At the DFT-HSE06 level, a (110)-oriented hafnium silicate surface (#216) (5.9 Å film) shows an electron affinity χ of 2.76 eV. According to DFT (LDA), CsRb2TaO8 (#121) has an elastic stiffness constant C44 of 7.91 GPa, a highest Γ-point phonon frequency of the simulation cell of 913.0 cm-1, an enthalpy of mixing ΔH_mix from the I-42m end members Rb3TaO8 and Cs3TaO8 of 3.679 meV/atom, a Voigt-Reuss-Hill Poisson ratio ν_VRH of 0.330, a longitudinal wave velocity of the polycrystalline aggregate of 3.481 km s⁻¹ and a polycrystalline transverse sound velocity of 1.752 km s⁻¹.